r2SCAN gives Be3P2 in I41/acd a formation enthalpy of -0.33 eV/atom. r2SCAN gives Pb3Lu in Pm-3m a formation enthalpy of -0.22 eV/atom. r2SCAN predicts that Sr3Cs2Ge2Si6 in R-3m has a formation enthalpy of -0.31 eV/atom. PBE predicts that ScNa3Br6 in P-31c has a formation enthalpy of -1.65 eV/atom. r2SCAN gives BaSi2S5 in I-42d a formation enthalpy of -1.29 eV/atom. r2SCAN+U predicts that CrMnZnO4 in C2/c has a formation enthalpy of -2.10 eV/atom. PBE predicts that Mn2Ag3LiO6 in C2/m has a formation enthalpy of -1.23 eV/atom. r2SCAN gives Be2Pt3Sr in P6/mmm a formation enthalpy of -0.89 eV/atom. r2SCAN gives Rb3La2Ta3O12 in P1 a formation enthalpy of -3.05 eV/atom. r2SCAN+U gives Li2CaTiO4 in I-42m a formation enthalpy of -2.95 eV/atom. r2SCAN+rVV10 gives Si2B11O10S7 in P3 a formation enthalpy of -1.66 eV/atom. r2SCAN+U+rVV10 gives CoSrCl4 in I41/a a formation enthalpy of -1.94 eV/atom.